Calculated properties

Q: What does r2SCAN give for body-centered cubic Zr?
A: The optical absorption per unit volume of a small spherical particle in water between 400 and 700 nm is 22 μm²/μm³ and the optical absorption per unit volume of a small spherical particle in water between 700 and 1350 nm is 3.9 μm²/μm³.

Q: What does r2SCAN give for TaVW6 [P4/mmm]?
A: The optical absorption per unit volume of a small spherical particle in water between 400 and 700 nm is 12 μm²/μm³ and the optical absorption per unit volume of a small spherical particle in water between 700 and 1350 nm is 4.4 μm²/μm³.